First-principles data

* α-cristobalite SiO2(101) with a single-silanol density of 4.9 nm⁻², band of the O-H stretch of weakly hydrogen-bonded OH bonded to Hf and Si (one mode per cell) at the reacting site after the step O-HfCl3* + tBuOH → O-HfCl2(OtBu)* + HCl (earlier: HfCl4 binds at O-H and loses Cl as HCl), cell covering 1.6 square nanometres: r2SCAN+rVV10 (remark: such values missed their lab check in r2SCAN+rVV10; the product may have lower forms) harmonic frequency 3621 1/cm, vibrational wavenumber in the harmonic approximation with hydrogen exchanged for deuterium 2636 1/cm
* (0001) face of beta-Si3N4 carrying 6.0 NH2 sites and 6.0 NH sites per nm², band of the rock of CH3 bonded to C (mixed with the rock of CH3 bonded to N; one mode per cell) at the reacting site after the step N-Hf(NH2)(NEtMe)2* + NH3 → N-Hf(NH2)2(NEtMe)* + HNEtMe (earlier: Hf(NEtMe)4 binds at N-H and loses NEtMe as HNEtMe, then NH3 replaces the grafted group's NEtMe with NH2, releasing HNEtMe), cell covering 1.5 square nanometres: PBEsol (remark: such values missed their lab check in r2SCAN+rVV10; the product may have lower forms) harmonic frequency 1055 1/cm
* hydroxylated (-111)-oriented monoclinic HfO2 surface with 2.3 × 10¹⁴ terminal and 2.3 × 10¹⁴ bridging OH per cm², band of the bend of OH bonded to two Hf (the highest in wavenumber of 4 such; one mode per cell) at the reacting site after the step O-HfCl3* + H2O → O-HfCl2(OH)* + HCl (earlier: HfCl4 binds at O-H and loses Cl as HCl), cell covering 1.3 square nanometres: PBEsol (remark: such values missed their lab check in r2SCAN+rVV10; the product may have lower forms) harmonic frequency 793 1/cm
* amorphous InGaZnO4 with 6.9 OH per nm², band of the O-H stretch of OH bonded to Ga (one mode per cell) at the reacting site before the step O-H* + TiCl4 → O-TiCl3* + HCl, 1.2 nm² cell: r2SCAN+rVV10 (remark: such values missed their lab check in r2SCAN+rVV10; one small patch, and a learned potential made the glass) harmonic frequency 3814 1/cm, anharmonic wavenumber estimated from a Morse potential 3628 1/cm, vibrational wavenumber in the harmonic approximation with hydrogen exchanged for deuterium 2776 1/cm